First-principles data

r²SCAN run on Lu3Ni2Ga4 (space group No. 174) finished: K0 = 103 GPa
GGA-PBEsol run on TiAs2 (space group Pnnm) finished: K0 = 119 GPa
r²SCAN run on HfCo2Al5 (space group No. 139) finished: K0 = 137 GPa
r²SCAN run on AgNb3O8 (space group No. 72) finished: K0 = 195 GPa
r2SCAN+U run on Mg3MnO4 (space group Cmmm) finished: K0 = 165 GPa
GGA-PBEsol run on Ba8Sr7Bi8In8IrO48 (space group No. 1) finished: K0 = 113 GPa
r²SCAN run on LaOs4Ge6 (space group No. 121) finished: K0 = 170 GPa
r²SCAN run on D022 NbGa3 finished: K0 = 137 GPa
r2SCAN+rVV10 run on KRh4As12 (space group No. 204) finished: K0 = 126 GPa
r²SCAN run on Pd2F5 (space group No. 2) finished: K0 = 61 GPa
r²SCAN run on TlScS2 (space group P63/mmc) finished: K0 = 56 GPa
r²SCAN run on C15 LaPt2 (space group Fd-3m) finished: K0 = 156 GPa
r²SCAN run on Hf6OsBi2 (space group No. 189) finished: K0 = 124 GPa
r2SCAN+rVV10 run on Na3Mg2SbS6 (space group No. 12) finished: K0 = 52 GPa
r²SCAN run on Na3CuO2 (space group Ibam) finished: K0 = 57 GPa
r2SCAN+rVV10 run on TaSeS (space group P3m1) finished: K0 = 46 GPa